Computed values

| formula | symmetry | case | theory | result |
|---|---|---|---|---|
| Ni₃B (trinickel boride) | Cmcm, No. 63 | - | r2SCAN | N(E) within ~0.4 eV of E_F 0.801 states/eV per atom |
| V5BGe3 | P63/mcm | C substituting for B, 1 in 4 | PBEsol | N(E) within ~0.4 eV of E_F 0.774 states/eV per atom |
| Co2ZrSi2 | I4/mmm | In substituting for Co, 25% In | r2SCAN | N(E) within ~0.4 eV of E_F 0.492 states/eV per atom |
| InSc₄N₃ | P6₃/mmc, No. 194 | neutral interstitial Sc (Scᵢ), 48-atom cell | r2SCAN | N(E) within ~0.4 eV of E_F 0.279 states/eV per atom |
| Al₃Pd | Pnma, No. 62 | Sn substitutional on Al (Sn(Al)) (9-fold site), 1 in 24 | HSE06 | N(E) within ~0.4 eV of E_F 0.219 states/eV per atom |
| PtCoFe₆ | P4/mmm, No. 123 | - | PBEsol | N(E) within ~0.4 eV of E_F 0.790 states/eV per atom; spin polarisation of the electronic states near the Fermi level -36.75 %; maximum spin magnetic moment on a single atom 2.691 Bohr magnetons |
| Sn₂In₃PtSr₃ | P31m, No. 157 | neutral Sn-site vacancy (V(Sn)), 27-atom cell | r2SCAN+rVV10 | N(E) within ~0.4 eV of E_F 0.406 states/eV per atom |
| AlAuSc | P6̄2c, No. 190 | - | r2SCAN | N(E) within ~0.4 eV of E_F 0.428 states/eV per atom |
| Mn₂TiGe | Fm3̄m, No. 225 | Mg substitutional on Ti (Mg(Ti)), 1 in 8 | PBEsol | N(E) within ~0.4 eV of E_F 0.788 states/eV per atom; spin polarisation of the electronic states near the Fermi level -74.90 %; net μ_spin per cell 17.53 Bohr magnetons; maximum spin magnetic moment on a single atom 1.445 Bohr magnetons |
| Ti₃Zr₃GeSi₂ | P31m, No. 157 | Hf substitutional on Ti (Hf(Ti)), 1 in 9 | r2SCAN+SOC | N(E) within ~0.4 eV of E_F 0.671 states/eV per atom |
| Chevrel-phase TlMo₆S₈ | - | Se substitutional on S (Se(S)) (3-fold site), 1 in 16 | rSCAN | N(E) within ~0.4 eV of E_F 0.572 states/eV per atom |
| TaTi₄N₄ | I4/m, No. 87 | W substitutional on Ti (W(Ti)), 1 in 16 | r2SCAN | N(E) within ~0.4 eV of E_F 0.381 states/eV per atom |
| Ta2Ru | P-3m1 | Ti substituting for Ta (next to 5 Ru and 3 Ta), 1 in 24 | r2SCAN+SOC | N(E) within ~0.4 eV of E_F 0.434 states/eV per atom |
| Zn₃Pd₂PtMg₃ | P6̄2m, No. 189 | Cd substitutional on Zn (Cd(Zn)), 1 in 9 | r2SCAN+SOC | N(E) within ~0.4 eV of E_F 0.327 states/eV per atom |
| RuZrSb | F4̄3m, No. 216 | - | PBEsol | N(E) within ~0.4 eV of E_F 1.110 states/eV per atom |
| ZnPdLaGe₂ | I4̄m2, No. 119 | - | PBEsol | N(E) within ~0.4 eV of E_F 0.256 states/eV per atom |
| RhFeBaAs₂ | I4̄m2, No. 119 | - | MS-B86bl | N(E) within ~0.4 eV of E_F 0.505 states/eV per atom |
| Au₂Ba₈P | C2/m, No. 12 | - | PBEsol | N(E) within ~0.4 eV of E_F 1.199 states/eV per atom |
| ZrSc₄N₄ | I4/m, No. 87 | Bi substitutional on Sc (Bi(Sc)), 1 in 16 | HSE06 | N(E) within ~0.4 eV of E_F 0.280 states/eV per atom |
| Zr3Pt5 | P4/mmm | Y substituting for Zr (14-fold site), 1 in 12 | r2SCAN+rVV10 | N(E) within ~0.4 eV of E_F 0.441 states/eV per atom |
| Al₃Pt₁₂Ta | P4/mmm, No. 123 | neutral Al-site vacancy (V(Al)) (site 2 of 2), 32-atom cell | PBEsol | N(E) within ~0.4 eV of E_F 0.551 states/eV per atom |
| gamma-molybdenum monocarbide | - | Zr substitutional on Mo (Zr(Mo)), 1 in 18 | r2SCAN | N(E) within ~0.4 eV of E_F 0.285 states/eV per atom |
| Pd₂Ge | I4/mmm, No. 139 | neutral Pd-site vacancy (V(Pd)), 24-atom cell | HSEsol | N(E) within ~0.4 eV of E_F 0.302 states/eV per atom |
| RuPdCaGe₂ | I4̄m2, No. 119 | Cu substitutional on Pd (Cu(Pd)), 1 in 5 | rev-vdW-DF2 | N(E) within ~0.4 eV of E_F 0.461 states/eV per atom |